Computed values

| compound | symmetry | system | functional | magnetization M [μB/atom] |
|---|---|---|---|---|
| tetragonal europium iron arsenide (EuFe2As2) | I4/mmm, #139 | (101) face, 3.7 Å thick | PBEsol | 2.11 |